First-principles data

| compound | symmetry | case | method | remark | result |
|---|---|---|---|---|---|
| triclinic AgZn$_{3}$InTe$_{5}$ | P1 | - | r2SCAN0 | - | calculated bandgap energy 2.6 eV |
| KInO2 | R-3m | - | r²SCAN | - | ε$_{s}$ 10 |
| rhombohedral InGa$_{7}$As$_{8}$ | R3m | - | GGA-PBEsol | without LO-TO splitting | ω$_{max}$(Γ) 274 1/cm |
| Ag2CuAsSe4 | I-4 | - | GGA-PBEsol | - | formation energy per atom -0.1 eV per atom |
| tetragonal IrSn$_{2}$ | I4/mcm | on the lattice of CoSn2 | AM05 | - | N(E) within ~0.2 eV of E$_{F}$ 0.315 states/eV per atom |
| cubic Zr$_{6}$InZn | Pm$\bar{3}$ | - | GGA-PBEsol | - | volume per atom 21 Å³ per atom |
| tetragonal TiZn$_{2}$Si | P4/mmm | - | GGA-PBEsol | - | direction-averaged resistivity scaling figure of merit (ρ$_{0λ}$) 14.23 10⁻¹⁶ Ω m²; in-plane ρλ product 12.70 10⁻¹⁶ Ω m²; ρλ product along [001] 18.76 10⁻¹⁶ Ω m²; Poisson's ratio (Voigt–Reuss–Hill average) 0.241; polycrystalline longitudinal sound velocity 6.200 km/s; transverse sound velocity v$_{t}$ of the polycrystalline aggregate 3.622 km/s |
| monoclinic WAlO$_{4}$ | C2/m | - | GAM | - | minimum optical phonon frequency ω$_{min}$ at the Γ point (imaginary modes negative) 140.5 1/cm |
| NaTlCdTe2 | C2/m | - | GGA-PBEsol | - | CBM effective mass 0.26 m_e |
| CdZn4S2Se3 | R3m | - | GGA-PBEsol | - | B$_{0}$ 66 GPa |
| orthorhombic SnSi$_{3}$O$_{8}$ | Pmmm | - | LDA | - | calculated bandgap energy 3.4 eV |
| trigonal In$_{4}$P$_{2}$AsSb | P3m1 | -3% biaxial strain in the (0001) plane | vdW-DF2 | - | total energy per atom referenced to zero strain 16.74 meV/atom; mean in-plane stress σ$_{∥}$ (positive = tensile) -2.892 GPa |